1. zircon-type HfSiO4, Hf vacancy paired with an interstitial H atom, charge -1, C1 symmetry, atom: the defect's H, with 1 O as neighbours: r2SCAN meta-GGA (remark: further local modes may be missing) single-atom (Einstein) wavenumber (stiffest axis, with all other atoms held) 3416 cm-1, single-atom (Einstein) wavenumber (middle axis, with all other atoms held) 873 cm-1, single-atom (Einstein) wavenumber (softest axis, with all other atoms held) 575 cm-1
2. the gas-phase dissociation phenol → C6H5O (SMILES Oc1[c]cccc1) + H: ωB97M-V//ωB97X-D3(BJ) (remark: not checked against measurements) bond dissociation energy at 0 K 4.83 eV
3. cyclo[C(CH2CH3)(SiH3)CHCHCHCH]* → EtCp* + SiH3* on Si-terminated CoSi2(111): rev-vdW-DF2 (remark: this method missed its lab check) activation barrier from the adsorbed reactant 0.72 eV, energy of the transition state relative to the gas-phase reactant 0.12 eV
4. the gas-phase ligand exchange Nb(CH3)3Cl2 + SiH2Cl2 → Nb(CH3)2Cl3 + SiH2ClCH3: ωB97X-D3(BJ) Nb-Cl distance (new bond in the first product) 2.27 Å, Nb-Cl Mayer bond order (new bond in the first product) 1.08, Hirshfeld charge on the Nb in the first product 0.77 e, Si-C distance (new bond in the second product) 1.86 Å, Si-C Mayer bond order (new bond in the second product) 1.13, Hirshfeld charge on the Si in the second product 0.35 e
5. gaseous Ga(NH2)2⁻, singlet, anion of: diamidogallium: ωB97X-D3(BJ) zero-point energy 1.313 eV, lowest harmonic wavenumber 196 cm-1, highest harmonic wavenumber 3617 cm-1
6. Nb-doped 2H-WS2 (P63/mmc, 12.5% of W sites substituted, 2.3×10²¹ cm⁻³), layered bulk, periodic dopants (q = 0), undoped r2SCAN+rVV10 cell, w/o SOC: LAK on r2SCAN+rVV10 geometries (remark: not checked against measurements) Fermi level below the valence band edge (undoped host with as many holes in rigid bands) 0.759 eV, density of states at the Fermi level (undoped host with as many holes in rigid bands) 9.1e+21 per eV per cm³
7. a-SiO2 (4.1 OH/nm²), reaction [C2H3O2]* + Ru(EtCp)2 → EtCp* + [C2H3O2]Ru(EtCp) (Ru(EtCp)2 = bis(ethylcyclopentadienyl)ruthenium) at a full inhibitor layer of acetic acid (bound by AcOH + OH* → C2H3O2* + H2O; 3.4 per nm²), surface cell area 1.45 nm², p = 10 Pa: transition-state theory on rev-vdW-DF2//r2SCAN+rVV10 (remark: not checked against measurements; from a constrained structure, not a true saddle; one patch of a glass that a learned potential made; the slab has a lower form; with estimated vibrations) log10 of the rate constant of the reaction from the adsorbed state in s⁻¹ (250 °C) -18.0
8. W(NtBu)2(NMe2)2 adsorbed on Si(100)-(2×1), with one H on each dimer atom, coverage 0.42 per nm², intact: r2SCAN+rVV10 shortest nonbonded distance from adsorbate C to surface H 2.83 Å, largest change in C-H bond length on adsorption 0.011 Å
9. YSi (space group Cmcm), 0.2 at.% excess Y: RPBE + dilute-defect thermodynamics (remark: the same calculation in r2SCAN missed its lab check on diffusion in compounds) effective activation energy at 300 °C of diffusion by the Si vacancy, formation plus migration (along c) 1.10 eV, effective activation energy at 300 °C of diffusion by the Y vacancy, formation plus migration (along c) 5.61 eV, effective activation energy at 300 °C of diffusion by the Y antisite-vacancy pair, formation plus migration (along c) 2.25 eV, effective activation energy at 300 °C of diffusion by the Y interstitial, formation plus migration (along c) 5.88 eV
10. hydrogen interstitial (H_i) in a-In-Ga-Zn-O with In:Ga:Zn = 1:3:6, number of atoms: 154, sample index: 2: r2SCAN + transition-state theory (remark: a learned potential made the glass; the activation energy is too high, to judge by measurements) activation energy of the defect's diffusivity (charge +1, 100 to 400 °C) 1.24 eV, log10 of the diffusivity's Arrhenius prefactor in cm²/s (charge +1, 100 to 400 °C) -0.8
11. Mo(110) under a methylated silica monolayer that faces it with 2 metal-bound oxygens and 2 hydroxyl groups per Si8O12 cell, mimicking a low-k dielectric surface: RPBE+D4 (remark: not checked against measurements; an idealized interface; its dispersion energy is unsure) energy gained as the hydroxylated monolayer bonds to the metal and releases H2 (positive if favorable) 0.801 J/m²
12. 2H-WS2 (space group P6_3/mmc, #194), P substitutional on W: DD-RSH-CAM distance from the P atom to its nearest neighbour, S (charge 0) 2.25 Å, displacement of the P atom from the lattice site (charge 0) 0.58 Å, distance from the P atom to its nearest neighbour, S (charge -1) 2.25 Å, displacement of the P atom from the lattice site (charge -1) 0.57 Å